Formula; System; Functional; Remark; E_act vs. separately adsorbed reactants [eV]
step in which adsorbed MoCl₅ and adsorbed Al react to give adsorbed MoCl₄ and adsorbed AlCl on Mo(110); -; optB88-vdW//rev-vdW-DF2; "the same calculation in rev-vdW-DF2 missed its lab check; close to its periodic image, so may depend on the cell's size; only an estimate, as no saddle converged; further bonds break past the saddle"; 0.35
reaction Ir(MeCp)(chd)* + O* → Ir(MeCp)* + cyclo[CH(O)CHCH2CH2CHCH]* on Ir(111) precovered with 7.4 O per nm²; 1.61 nm² cell, chd: 1,3-cyclohexadiene; optB88-vdW//rev-vdW-DF2; "the same calculation in rev-vdW-DF2 missed its lab check on clean surfaces' barriers; an adsorbed state may be short-lived; the path may rise further; only an estimate, as no saddle converged"; 1.32
bimolecular surface reaction of Zn(C₂H₅)₂F and WF₅ adsorbates to W(C₂H₅)F₅ and Zn(C₂H₅)F adsorbates on the (110) face of tungsten; -; optB88-vdW//rev-vdW-DF2; "the same calculation in rev-vdW-DF2 missed its lab check; an adsorbate has partly split; a reactant or product has no intact minimum; further bonds break past the saddle"; 0.99
elementary step Ir(CH₃)F₅* + H* → IrF₅* + CH₄* on Al/Ir-terminated IrAl(110); -; r2SCAN+rVV10//rev-vdW-DF2; "the same calculation in rev-vdW-DF2 missed its lab check; only an estimate, as no saddle converged"; 1.18
step in which adsorbed CCHCH(O)CHCHC and adsorbed O react to give adsorbed CCHCHC(O)CHC and adsorbed OH on Ru(101̄5); -; r2SCAN+rVV10//rev-vdW-DF2; "the same calculation in rev-vdW-DF2 missed its lab check; a much lower path may exist"; 2.29
reaction Mo(Cp)* + H* → Mo* + CpH* on Si-terminated tetragonal MoSi2(112); -; RPBE//rev-vdW-DF2; "the saddle is only one stage's, and another may be higher; a much lower path may exist; DFT didn't follow the whole path"; 3.04
the reaction H2O* + Cl* → HCl* + OH* on Al-terminated Al3Ta(110); -; rev-vdW-DF2; "this method missed its lab check; a lower minimum lies just before the saddle"; 0.46
step in which adsorbed CH₂NC(CH₃)NC and adsorbed O react to give adsorbed CHNC(CH₃)NC and adsorbed OH on Co(0001); -; rev-vdW-DF2; this method missed its lab check; 1.03
adsorbate reaction SiCl* + H* ⟶ HCl* + Si* on the (111) surface of rhodium; -; optB88-vdW//rev-vdW-DF2; "the same calculation in rev-vdW-DF2 missed its lab check; only an estimate, as no saddle converged"; 1.58
*Al(CH₃)₃Cl + *RhCl₂ → *Al(CH₃)₂Cl + *Rh(CH₃)Cl₂ on the mixed Al/Rh-terminated RhAl(110) surface; -; RPBE//rev-vdW-DF2; "a pose with a barely broken bond is lower; the saddle is only one stage's, and another may be higher; DFT didn't follow the whole path"; 0.38
elementary step TiI₄* + AlH₂* → AlH₂I* + TiI₃* on Al-terminated Al₃Ti(110); -; optB88-vdW//rev-vdW-DF2; the same calculation in rev-vdW-DF2 missed its lab check; 0.28
Al(N(CH₃)₂)3* + ScI₃* → Al(N(CH₃)₂)3I* + ScI₂* on the Al/Sc-terminated Al₃Sc(111) surface; -; rev-vdW-DF2; this method missed its lab check; 1.20
reaction Ti(CH3CH(CH3)O)4* + H* → Ti(CH3CH(CH3)O)3* + CH3CH(CH3)OH* on Si-terminated C54-TiSi2(111); -; optB88-vdW//rev-vdW-DF2; "the same calculation in rev-vdW-DF2 missed its lab check; the saddle is only one stage's, and another may be higher; DFT didn't follow the whole path"; 1.75
reaction of adsorbed Al(C₂H₅) with adsorbed H to give adsorbed Al and adsorbed C₂H₆ on the Al/Co-terminated (110) surface of CoAl; -; r2SCAN+rVV10//rev-vdW-DF2; "the same calculation in rev-vdW-DF2 missed its lab check; the slab's lower magnetic state isn't used"; 1.95
Ti(C5H5)Cl3(ad) + AlH(CH₃)₂(ad) → Ti(C5H5)Cl2(ad) + AlH(CH₃)₂Cl(ad) on γ-TiAl(110) (Al-terminated); -; r2SCAN+rVV10//rev-vdW-DF2; "the same calculation in rev-vdW-DF2 missed its lab check; the energy of spin polarization is rev-vdW-DF2's; DFT didn't follow the whole path; the slab's lower magnetic state isn't used"; 0.39
*WO₂Cl₂ + *SiCl₃ → *WO₂Cl + *SiCl₄ on Si-terminated tetragonal-phase WSi₂(112); -; r2SCAN+rVV10//rev-vdW-DF2; "the same calculation in rev-vdW-DF2 missed its lab check; a lower path, on which other bonds change too, may exist; a much lower path may exist; further bonds break past the saddle"; 1.71
the reaction Mo(N(CH3)2)2(NH2)* + H* → Mo(N(CH3)2)(NH2)* + HN(CH3)2* on Mo/N-terminated β-Mo2N(001); -; r2SCAN+rVV10//rev-vdW-DF2; "the same calculation in rev-vdW-DF2 missed its lab check; the saddle is only one stage's, and another may be higher; DFT didn't follow the whole path"; 1.66
the reaction CH3C(N)CH2O* + O* → CH3C(N)CHO* + OH* on Cu(111); -; rev-vdW-DF2; this method missed its lab check; 0.71
reaction Ta((CH3)3CN)(N(CH3)2)3* + H* → Ta((CH3)3CN)(N(CH3)2)2* + HN(CH3)2* on Si-terminated TaSi2(10-12); -; rev-vdW-DF2; "this method missed its lab check; the saddle is only one stage's, and another may be higher; DFT didn't follow the whole path"; 1.28
the reaction RuCl4* + SiH3* → RuCl3* + SiH3Cl* on Ru/Si-terminated CsCl-type RuSi(110); -; optB88-vdW//rev-vdW-DF2; "the same calculation in rev-vdW-DF2 missed its lab check; the saddle is only one stage's, and another may be higher; DFT didn't follow the whole path"; 0.61
reaction H₂* + F* → HF* + H* on N/Ti-terminated TiN(100); -; RPBE//rev-vdW-DF2; "freeing the products takes more than this barrier; DFT didn't follow the whole path; a reactant or product has no intact minimum"; 1.50
the reaction CH3C(C)NCHC* + O* → CH2C(C)NCHC* + OH* on Ni(111); -; RPBE//rev-vdW-DF2; -; 1.42